| compound | space group | theory | remark | energy of mixing from In2GaAlP4 and In2GaAlSb4 in the I-4 structure [meV/atom] |
|---|---|---|---|---|
| In$_{2}$GaAlSbP$_{3}$ | P1 | HISS+SOC | doubtful: it includes the strain energy of another functional's geometry | 39.89 |